When CaSrBiAsO₆ [R3] is calculated with HISS+SOC, the calculated band gap is 3.48 eV.

We ran SevenNet-l3i5 (machine-learned potential) on CsRbTeF₆ [P3] (under biaxial strain of +1% in the (0001) plane, other dimensions fixed) and found that its energy relative to the unstrained structure is 0.593 meV/atom and its mean in-plane stress σ_∥ (positive = tensile) is 0.456 GPa.

We ran DFT-LDA on KO2Cl [Cmcm] and found that its calculated minimum vertical band gap is 2.808 eV.

When PtCu₂Al [P2/m] is calculated with GGA-PBEsol, the lowest Γ-point phonon frequency excluding acoustic modes (imaginary reported as negative) is 71.74 cm^-1, the electron-phonon coupling parameter is 0.297 and the mean free path l_e of conduction electrons at 300 K is 14.35 nm.

When NbW₂C₂ [R3̄m] is calculated with HSE, the density of states N(E) averaged over approximately E_F ± 0.2 eV is 0.314 states/eV per atom, the G_H is 164.0 GPa, the isotropic Young's modulus in the Voigt–Reuss–Hill (VRH) scheme is 424.1 GPa, the C11 is 610.3 GPa, the C12 is 194.8 GPa and the C13 is 222.1 GPa.

We ran GGA-PBEsol on V₃CN₂ [Ima2] and found that its lowest Γ-point phonon frequency excluding acoustic modes (imaginary reported as negative) is 200.3 cm^-1, its electron-phonon coupling parameter is 0.279 and its mean free path l_e of conduction electrons at 300 K is 8.110 nm.

When HfTi₂SiC₄ [P3m1] is calculated with r²SCAN, the lattice parameter along the a axis is 3.368 Å, the lattice parameter c is 10.61 Å, the crystal density is 5.585 g/cm^3, the average nearest-neighbour interatomic distance is 1.987 Å, the minimum first-shell distance around Si is 1.850 Å and the longest Si bond length in the first coordination shell is 2.012 Å.

When Y₂La₂O [P4/mmm] (at the lattice parameters of Y₂Sc₂O) is calculated with GGA-PBEsol, the density of states N(E) averaged over approximately E_F ± 0.2 eV is 0.920 states/eV per atom, the directionally averaged bare plasma frequency is 4.551 eV, the Drude ħω_p (ab-plane component) is 4.427 eV, the Drude plasma energy ħω_p along the c axis is 4.787 eV, the ρ_0λ averaged over transport directions is 11.07 10⁻¹⁶ Ω m² and the product of resistivity and electron mean free path in the ab plane is 11.87 10⁻¹⁶ Ω m².